{"compound": "Mg4MnSe2Te3", "space_group": "Imm2", "method": "vdW-DF2", "remark": "not the ground state", "total magnetic moment per atom [Bohr magnetons per atom]": 0.50}
{"compound": "MnSb2", "space_group": "I4/mcm", "method": "HISS", "total magnetic moment per atom [Bohr magnetons per atom]": 1.32}